| Crystal | Space group | Theory | Remark | Mixing enthalpy with respect to Pm-3m BaNbO3 and Pm-3m BaSnO3 [meV/atom] |
|---|---|---|---|---|
| cubic SnNbBa2O6 | Fm-3m | TPSS | doubtful: the cell and its end members may not have kept one structure | 60.23 |